Computed values

MnPS₄ (C2/m) by r2SCAN+rVV10 -> formation energy -0.5 eV/atom
Mo4SiB (P4/mcc) by r2SCAN -> formation energy -0.3 eV/atom
(NH₃OH)₃PO₄ (R3c) by r2SCAN+rVV10 -> formation energy -0.9 eV/atom
ScAl2CON (R-3m) by r2SCAN -> formation energy -1.8 eV/atom